Nb8Mo7SbO32 (Fmmm) | r²SCAN+U | volume: 12 A^3/atom
Dy$_2$SbSe (Pmmn) | r²SCAN+rVV10 | volume: 26 A^3/atom